First-principles data

At the MACE-MPA-0 (machine-learned potential) level, orthorhombic Pt3Fe3V2 (C222) (remark: doubtful: the cell and its end members may not have kept one structure) shows an energy of mixing ΔE_mix (reference states: VPt3 and VFe3, both in space group I4/mmm) of -97.08 meV atom⁻¹.